Simulation summary

Task: estimate the one-shot HSE06 on r2SCAN+rVV10 orbitals and geometries result for a free-standing (001) film of 6 cation layers cut from monoclinic (P21/c) Hf0.5Zr0.5O2 (Hf and Zr in alternate planes, 2×1 cell, bare, doped with 1 Sr for Hf and 1 O vacancy per 53 Å² cell, dopants in the second cation layer at the face with the lower vacuum level before doping) (remark: the same calculation in r2SCAN+rVV10 missed its lab check; includes a lasting rearrangement of the host).
Answer: E_seg (vs. film center, < 0 favorable) -0.919 eV per Sr